We ran DFT (PBEsol) on hexagonal GaRhTa (P6̄2m) and found that its ρ_ph(300 K) along the highest-conductivity axis, with SOC is 46.16 uOhm cm, its ρ_max/ρ_min over crystal directions (SOC included) is 2.51, its ρ_ph(77 K) from Ziman's formula (SOC included) is 12.22 uOhm cm, its temperature coefficient of the phonon-limited resistivity at 300 K with spin-orbit coupling is 0.359 % per K, its Drude momentum relaxation time at T = 300 K including spin–orbit interaction is 6.7 fs and its PBEsol+SOC intraband plasma frequency is 3.09 eV.
We ran DFT (PBEsol) on anti-CdI2-type Ta₂C and found that its ρ_ph(300 K) along the highest-conductivity axis, with SOC is 23.49 uOhm cm, its ρ_max/ρ_min over crystal directions (SOC included) is 1.35, its ρ_ph(77 K) from Ziman's formula (SOC included) is 3.75 uOhm cm, its temperature coefficient of the phonon-limited resistivity at 300 K with spin-orbit coupling is 0.408 % per K, its Drude momentum relaxation time at T = 300 K including spin–orbit interaction is 27.0 fs and its PBEsol+SOC intraband plasma frequency is 2.52 eV.
When tetragonal Ta₂Si (I4/mcm) is calculated with DFT (PBEsol), the ρ_ph(300 K) along the highest-conductivity axis, with SOC is 30.34 uOhm cm, the ρ_max/ρ_min over crystal directions (SOC included) is 1.55, the ρ_ph(77 K) from Ziman's formula (SOC included) is 6.67 uOhm cm, the temperature coefficient of the phonon-limited resistivity at 300 K with spin-orbit coupling is 0.362 % per K, the Drude momentum relaxation time at T = 300 K including spin–orbit interaction is 16.2 fs and the PBEsol+SOC intraband plasma frequency is 2.76 eV.